Formula	Space group	System	Theory	Work function φ [eV]
Mg2La8In (110) surface	C2/m	slab thickness = 10.4 Å	rMS-RPBEl	2.60
V3Ir (110) surface	Fm-3m	slab thickness = 10.5 Å	GAM	4.58